DD-RSH-CAM predicts that a substitutional oxygen impurity at the sulfur site (O(S)) in ordered GeSe0.75S0.25 in P-1, triclinic (ordered phase of the alloy) has a nearest-neighbour O–Ge distance, charge state 0 of 1.97 Å and a distance of the O atom from the lattice site, charge 0 of 0.53 Å.